PbCdSe2 (space group P4/nmm) by HSEsol → calculated smallest direct gap 1.227 eV, hole mass (harmonic mean over directions) 0.243 m_e